Computed values

β-AuSe (C2/m) by r2SCAN+rVV10 -> nearest-neighbour Au–Se distance 2.43 Å
TaBa₃NaO₆ (R3̄c) by r²SCAN -> nearest-neighbour Ta–O distance 2.01 Å, nearest-neighbour Na–O distance 2.45 Å, nearest-neighbour Ba–O distance 2.70 Å
NiMg₆O₈ (Fm3̄m) by r2SCAN+U -> nearest-neighbour Ni–O distance 1.89 Å, nearest-neighbour Mg–O distance 2.08 Å
V₃Cr₂TlS₈ (Cm) by r²SCAN -> nearest-neighbour V–S distance 2.32 Å, nearest-neighbour Cr–S distance 2.36 Å, nearest-neighbour Tl–S distance 3.28 Å
SnMn₂CaO₆ (R3) by r2SCAN+U -> nearest-neighbour Mn–O distance 1.90 Å, nearest-neighbour Sn–O distance 2.06 Å, nearest-neighbour Ca–O distance 2.28 Å
KSnSO₄F (P1̄) by r²SCAN -> nearest-neighbour S–O distance 1.46 Å, nearest-neighbour Sn–F distance 2.06 Å, nearest-neighbour K–O distance 2.69 Å
Fe₂Cs₃Cl₉ (P3̄m1) by r2SCAN+U+rVV10 -> nearest-neighbour Fe–Cl distance 2.29 Å, nearest-neighbour Cs–Cl distance 3.52 Å
CuSO₄ (Pnma) by r²SCAN -> nearest-neighbour S–O distance 1.45 Å, nearest-neighbour Cu–O distance 1.91 Å
WY₂Ba₃O₉ (P3̄m1) by r²SCAN -> nearest-neighbour W–O distance 1.93 Å, nearest-neighbour Y–O distance 2.15 Å, nearest-neighbour Ba–O distance 2.90 Å
Sr3In2O6 (I4/mmm) by r²SCAN -> nearest-neighbour In–O distance 2.07 Å, nearest-neighbour Sr–O distance 2.36 Å
Sc₃YS₆ (P2₁/m) by r²SCAN -> nearest-neighbour Sc–S distance 2.51 Å, nearest-neighbour Y–S distance 2.77 Å
VRuAs (F-43m) by r²SCAN -> nearest-neighbour Ru–As distance 2.49 Å, nearest-neighbour V–Ru distance 2.49 Å